Simulation summary

At the PET-OMAD-S (machine-learned potential) level, Mg6IrRh2Cu3 (C2/m) (at 6 GPa) shows a min. optical phonon freq. at Γ (imag. as negative) of 52.26 cm⁻¹.
At the PET-OMAD-S (machine-learned potential) level, BaAg2SiSe4 (I-42m, No. 121) ((001) biaxial strain, ε = +1%) shows a min. optical phonon freq. at Γ (imag. as negative) of -50.15 cm⁻¹.
According to HSE06 hybrid DFT, In2CCl2 (P-3m1, No. 164) has a min. optical phonon freq. at Γ (imag. as negative) of 79.16 cm⁻¹.
According to HSE06+D3(BJ), LiS8 (C2/m) has a min. optical phonon freq. at Γ (imag. as negative) of -152.9 cm⁻¹.
At the DFT (PBEsol) level, MgLuZn (P-62m, No. 189) shows a min. optical phonon freq. at Γ (imag. as negative) of 73.82 cm⁻¹.
At the r2SCAN meta-GGA level, NaSnIrH6 (P3m1, No. 156) shows a min. optical phonon freq. at Γ (imag. as negative) of -98.75 cm⁻¹, a ⟨ε_∞⟩ of 5.937 and a directionally averaged long-wavelength refractive index of 2.437.
According to r²SCAN+D3(BJ), ZrSiO4 (I41/amd, No. 141) has a min. optical phonon freq. at Γ (imag. as negative) of 133.0 cm⁻¹, a ⟨ε_∞⟩ of 3.873, a directionally averaged long-wavelength refractive index of 1.968 and an optical birefringence (extraordinary minus ordinary) of 0.050. Experiment gives ZrSiO4 (I41/amd) an electronic permittivity of 3.84 (zircon, above 10^12 Hz), a refractive index of 1.926 (zircon, at 589 nm, natural mineral) and a size of the birefringence of 0.059 (zircon, at 589 nm, high type).
According to HISS, AlRh2NiC (P4/mmm) has a min. optical phonon freq. at Γ (imag. as negative) of 92.02 cm⁻¹.